Formula	Symmetry	Method	Density of states at the Fermi energy [per eV per atom]
MgCrPd6	P4/mmm, no. 123	r²SCAN	0.98
Zr3Co8Ga	P3m1	r²SCAN	0.75
TaNb2Ge	I-4	r²SCAN	0.65
Y6AgGa2	Immm, no. 71	r²SCAN	0.54
Ca4La2Sb3O2	I4/mmm, no. 139	r2SCAN+rVV10	0.27
NaCuPtO4	C2/m, no. 12	r2SCAN+U	0.23
Ba2AuZn	P4/mmm	r²SCAN	1.10
ScCuSi	P63mc, no. 186	r²SCAN	0.12